baddeleyite-type HfO2, Hf_i center, spin magnetic moments of 1 and 0 μB in charge states +1 and 0, respectively, metastable in charge state +1 by hybrid DFT (HSE06) (remark: such values missed their lab check) → reorganization energy in charge state +1, from the optimized geometry of charge state 0 0.77 eV, HR factor, q = +1, starting at the q = 0 geometry 28, ħΩ (charge +1, +1/0 configuration coordinate) 20 meV, reorganization energy in charge state 0, from the optimized geometry of charge state +1 0.71 eV, HR factor, q = 0, starting at the q = +1 geometry 24, ħΩ (charge 0, +1/0 configuration coordinate) 20 meV